DFT results

Task: estimate the PBEsol result for Au substituting for Pd in Sc3Pd2Al3Si in P31m (1 in 12).
Answer: substitution energy 0.31 eV